DFT results

According to HSE06 on r2SCAN geometries, an O atom (bonded to 1 In, 1 Ga and 1 Zn; 3.51 Å from the defect) at an O vacancy (charge 0; the missing O was bonded to 1 In, 1 Ga and 1 Zn; nearest metals In at 1.6 Å, Ga at 1.6 Å, Zn at 2.7 Å, Zn at 3.1 Å and Ga at 3.4 Å) in am-InGaZnO4 (remark: such values missed their lab check; a learned potential made the glass) has a ¹⁷O quadrupolar coupling constant C_Q of 5.72 MHz.